Na$_{3}$Ru$_{3}$Mo$_{5}$O$_{24}$ (P1) by r2SCAN+U -> net moment 0.00 μB/atom
MgSn$_{2}$Sb$_{2}$ (P$\bar{3}$m1), NM calculation by r2SCAN+rVV10 -> density 5.46 g/cm³, cohesive energy 3.01 eV/atom, states at Fermi level 0.081 per eV per atom
MnSc$_{2}$HfSe$_{6}$ (C2/m) by r2SCAN+rVV10 -> energy of formation -1.62 eV/atom
CaMn3O4 (P63mc) by r²SCAN -> largest atomic moment 3.91 μB, magnetisation 0.00 T, lead of parallel spins over the best other order -152 meV per magnetic atom
CoCuBe (P4/mmm), (101) facet by PBEsol -> surface energy 2.31 J/m2
CoPd$_{2}$F$_{6}$ (P4$_{2}$/mnm) by r2SCAN+U -> density 5.37 g/cm³, energy above competing phases 12 meV/atom
Ag5S3 (P21/m) by r2SCAN+rVV10 -> theoretical least direct gap 1.45 eV
Ca3La12Ni5N15 (P2) by r²SCAN -> theoretical band gap 0.00 eV
Bi$_{3}$S$_{5}$ (P$\bar{1}$) by r2SCAN+rVV10 -> energy of formation -0.41 eV/atom
Mn2Au3Sb3 (I-4m2) by r2SCAN+rVV10 -> energy of formation -0.14 eV/atom
VCo3Pd2 (C2/m) by r²SCAN -> theoretical band gap 0.00 eV
Y$_{2}$FeS$_{5}$ (P1) by r2SCAN+rVV10 -> volume 19.4 Å³/atom
MnIr$_{2}$O$_{5}$ (C2/m) by r2SCAN+U -> energy of formation -1.24 eV/atom
Be2B6O11 (P-1) by PBEsol -> bulk modulus 250 GPa
cubic Laves phase YCo2 (Fd-3m), (111) surface by r²SCAN -> work function 2.60 eV
Nb3NiSi2 (I4/mcm) by r²SCAN -> volume 15.0 Å³/atom
ZnAlCrO$_{4}$ (Imma), (110) facet by r2SCAN+U (remark: may be polar) -> surface energy 2.05 J/m2
Gd$_{3}$Ni$_{2}$Pb (Pmmn) by r²SCAN -> volume 23.9 Å³/atom
Zn$_{3}$InGaN$_{4}$ (R3m) by r²SCAN -> density 6.08 g/cm³, energy above competing phases 91 meV/atom, cohesive energy 3.29 eV/atom, states at Fermi level 0.03 per eV per atom
TaMn2Fe6 (Imm2), (100) surface by r²SCAN -> surface energy 2.43 J/m2
Fe$_{9}$BeAl$_{17}$ (I4mm) by r²SCAN -> bulk modulus 125 GPa
double perovskite NiMnSc$_{2}$O$_{6}$ by r2SCAN+U -> theoretical least direct gap 2.33 eV
cobalt monoboride (I4$_{1}$/amd) by r²SCAN -> energy of formation -0.25 eV/atom
Ti$_{2}$P$_{4}$TeSe$_{11}$ (P1) by r2SCANh -> theoretical band gap 1.80 eV
HfMnSn2 (Pbam), no spin by r²SCAN -> density 10.47 g/cm³, cohesive energy 3.98 eV/atom, states at Fermi level 1.046 per eV per atom
MoMn$_{3}$C$_{2}$ (P$\bar{3}$m1) by r²SCAN -> density 6.96 g/cm³, energy above competing phases 34 meV/atom, cohesive energy 5.16 eV/atom, states at Fermi level 0.52 per eV per atom
HfRuPo (F$\bar{4}$3m) by r²SCAN -> energy of formation -0.41 eV/atom
VWN3 (Fddd) by r²SCAN -> energy of formation -0.62 eV/atom
silica (P6$_{2}$22) by r²SCAN -> density 2.44 g/cm³, energy above competing phases 10 meV/atom, cohesive energy 6.46 eV/atom; vs experiment: density = 2.53 g/cm³ (β-quartz), cohesive energy = 1859 kJ/mol (β-quartz, 873 K, enthalpy of atomisation from thermochemical data)
Hf2CuSi3 (P-4m2) by r²SCAN -> volume 15.3 Å³/atom
La$_{2}$Mg$_{2}$Te$_{5}$ (P$\bar{4}$m2) by r2SCAN+rVV10 -> energy of formation -1.47 eV/atom
V5Si4O13F2 (P1) by r2SCAN+rVV10 (remark: the magnetic order is undecided) -> net moment 0.12 μB/atom